We ran DFT (PBEsol) on Sb_{Ta} (site 2 of 3) in TaVN2 in P-6 (16.7% Sb-doped) and found that its unit cell dimension a is 5.062 Å, its unit-cell parameter c is 5.764 Å, its avg. dopant–NN distance (6 neighbors) is 2.357 Å and its per-atom volume change ΔV/V_0 is 3.212 %.
We ran DFT (PBEsol) on Pb substituting for Sb in BaPtSb in P-6m2 (1 in 8) and found that its unit cell dimension a is 4.564 Å, its unit-cell parameter c is 4.851 Å, its avg. dopant–NN distance (3 neighbors) is 2.698 Å and its per-atom volume change ΔV/V_0 is 0.410 %.
When GaAlP2 in R3m is calculated with DFT (r2SCAN), the unit cell dimension a is 3.862 Å and the unit-cell parameter c is 37.81 Å.
When HfZrSi2 in Pmc21 is calculated with DFT (PBE), the unit cell dimension a is 3.796 Å, the b-axis lattice constant is 5.285 Å, the unit-cell parameter c is 6.960 Å, the D_calc is 7.751 g cm⁻³, the average nearest-neighbor distance is 2.601 Å and the smallest interatomic separation is 2.473 Å.